According to MS2, Li₂GeTe₃ (Imm2) has a mean atomic volume of 30.0 Å^3/atom.

At the DFT (LDA) level, TaRuFe₂ (P4/mmm) (remark: doubtful) shows a mean atomic volume of 12.4 Å^3/atom.